2L ZnCl$_2$ (CdI$_2$-type) in antiparallel AbC AcB stacking, sites lettered from the bottom, anions in capitals; LDA (remark: not checked against measurements); interlayer spacing between the facing atomic planes: 2.993 Å; electrostatic potential step (vacuum above minus below): 1.5 mV; interlayer shear mode of rigid layers: 16.7 cm-1; interlayer breathing mode of rigid layers: 35.2 cm-1; mean electrostatic potential at the upper layer's atoms minus the lower's: 2.2 mV
parallel bilayer of GaSe-type AlSe on GaSe in AbbA BccB stacking, sites lettered from the bottom, anions in capitals, strained to a common lattice; optB86b-vdW (remark: not checked against measurements; sensitive to the choice of valence shells); interlayer spacing between the facing atomic planes: 3.248 Å
bilayer of GaSe-type GaInS2 (S-In-Ga-S from the bottom) on ZrS2 in AbC AbbA stacking, sites lettered from the bottom, anions in capitals, strained to a common lattice; LDA (remark: not checked against measurements); interlayer spacing between the facing atomic planes: 2.784 Å; electrostatic potential step (vacuum above minus below): 433.2 mV; interlayer shear mode of rigid layers: 19.5 cm-1; interlayer breathing mode of rigid layers: 36.6 cm-1
a parallel bilayer of GaSe-type AlSe in AbbA BccB stacking, sites lettered from the bottom, anions in capitals; LDA (remark: not checked against measurements); interlayer spacing between the facing atomic planes: 3.174 Å; electrostatic potential step (vacuum above minus below): -1.4 mV; interlayer shear mode of rigid layers: 15.1 cm-1; interlayer breathing mode of rigid layers: 28.9 cm-1; mean electrostatic potential at the upper layer's atoms minus the lower's: -3.3 mV
antiparallel bilayer of Sb2Te3 in AbCaB CbAcB stacking, sites lettered from the bottom, anions in capitals; optB86b-vdW (remark: not checked against measurements; sensitive to the choice of valence shells); interlayer spacing between the facing atomic planes: 2.899 Å
parallel heterobilayer of MgCl$_2$ on PtSe$_2$ with AbC AbC stacking, sites lettered from the bottom, anions in capitals, strained to a common lattice; rev-vdW-DF2 (remark: not checked against measurements; sensitive to the choice of valence shells); interlayer spacing between the facing atomic planes: 3.145 Å
van der Waals bilayer of MoSSe in AbA BcB registry with the Se sides of its two Se-Mo-S layers facing each other, at +2% biaxial strain, sites lettered from the bottom, anions in capitals; LDA (remark: not checked against measurements); interlayer spacing between the facing atomic planes: 3.054 Å; electrostatic potential step (vacuum above minus below): -61.8 mV; interlayer shear mode of rigid layers: 21.9 cm-1; interlayer breathing mode of rigid layers: 33.0 cm-1; splitting of the top two valence bands at K: 74 meV; mean electrostatic potential at the upper layer's atoms minus the lower's: -58.0 mV
bilayer of GaSe-type Ga2SSe (Se-Ga-Ga-S from the bottom) on GaSe in AbbA BccB stacking, sites lettered from the bottom, anions in capitals, strained to a common lattice; optB86b-vdW (remark: not checked against measurements; sensitive to the choice of valence shells); interlayer spacing between the facing atomic planes: 3.234 Å
a bilayer of HfSSe (S-Hf-Se from the bottom) on SnS2 in AbC AbC stacking, sites lettered from the bottom, anions in capitals, strained to a common lattice; optB86b-vdW (remark: not checked against measurements; sensitive to the choice of valence shells); interlayer spacing between the facing atomic planes: 2.950 Å
bilayer of BiTeCl (Te-Bi-Cl from the bottom) in AbC AcB stacking, sites lettered from the bottom, anions in capitals; rev-vdW-DF2 (remark: not checked against measurements; sensitive to the choice of valence shells); interlayer spacing between the facing atomic planes: 3.017 Å
monolayer boron phosphide on a polar monolayer of α-In2Se3-type Ga2S3, 2×2 on √3×√3 cells, rotated by 30°, the polar layer strained to fit, the polar layer's dipole towards boron phosphide, which lies on its fourfold side; optB86b-vdW (remark: not checked against measurements); interlayer spacing between the facing atomic planes: 3.570 Å; electrostatic potential step (vacuum above minus below): 1.409 V
AbC/AbC-stacked SnSSe over SnSe$_2$ (Se, Sn and S planes from the bottom up), sites lettered from the bottom, anions in capitals, strained to a common lattice; LDA (remark: not checked against measurements); interlayer spacing between the facing atomic planes: 2.784 Å; electrostatic potential step (vacuum above minus below): -299.2 mV; interlayer shear mode of rigid layers: 21.5 cm-1; interlayer breathing mode of rigid layers: 30.0 cm-1
WGe$_2$N$_4$/WGe$_2$N$_4$ bilayer at 0° twist in AbBcBbA BcCaCcB registry, sites lettered from the bottom, anions in capitals; rev-vdW-DF2 (remark: not checked against measurements); interlayer spacing between the facing atomic planes: 2.888 Å; electrostatic potential step (vacuum above minus below): 109.2 mV; interlayer shear mode of rigid layers: 14.2 cm-1; interlayer breathing mode of rigid layers: 23.6 cm-1; mean electrostatic potential at the upper layer's atoms minus the lower's: 107.6 mV
WSi$_2$N$_4$/WSi$_2$N$_4$ bilayer at 0° twist in AbBcBbA BcCaCcB registry, under a vertical pressure of 4 GPa, sites lettered from the bottom, anions in capitals; rev-vdW-DF2 (remark: not checked against measurements); interlayer spacing between the facing atomic planes: 2.724 Å; electrostatic potential step (vacuum above minus below): 263.0 mV; interlayer shear mode of rigid layers: 21.9 cm-1; interlayer breathing mode of rigid layers: 42.4 cm-1; mean electrostatic potential at the upper layer's atoms minus the lower's: 256.3 mV
bilayer of α-In2Se3-type Ga2Te3 (fourfold side down) on α-In2Se3-type Ga2Te3 (fourfold side up) in AcBbA CbBaC stacking, sites lettered from the bottom, anions in capitals; LDA (remark: not checked against measurements; rough, as the gap is nearly or fully closed; a layer's own planes slip at some shifts, so it may keep its form only by symmetry); interlayer spacing between the facing atomic planes: 3.183 Å; interlayer shear mode of rigid layers: 14.0 cm-1; interlayer breathing mode of rigid layers: 19.4 cm-1
PtSSe (S-Pt-Se upward) on PtSe$_2$, AbC AcB stacked heterobilayer, sites lettered from the bottom, anions in capitals, strained to a common lattice; optB86b-vdW (remark: not checked against measurements; sensitive to the choice of valence shells); interlayer spacing between the facing atomic planes: 2.775 Å